1. tetragonal HfCoPt2 (P4/mmm, tetragonal), neutral Co vacancy: r2SCAN change of the net moment by a vacancy 1.8 μB